Computed values

zinc-blende GeSi (F-43m), Ta on Si's site / hybrid DFT (HSE06) / distance from the Ta atom to its nearest neighbour, Ge (charge 0) 2.50 Å / displacement of the Ta atom from the lattice site (charge 0) 0.17 Å